First-principles data

PbBi2Nb2O9 in I4/mmm | PBE+D3(BJ) | heat of formation -2.04 eV/atom
Cs2Li3VO4 in Ibam | PBE+U | heat of formation -2.01 eV/atom
rock salt ZrC in Fm$\bar{3}$m | PET-OMat-S (machine-learned potential) | heat of formation -0.92 eV/atom [experimental value: formation enthalpy = -196.6 kJ/mol (B1, 298 K)]
KNa$_4$AuSb$_2$ in R$\bar{3}$m | SevenNet-0+D3(BJ) (machine-learned potential) | heat of formation -0.47 eV/atom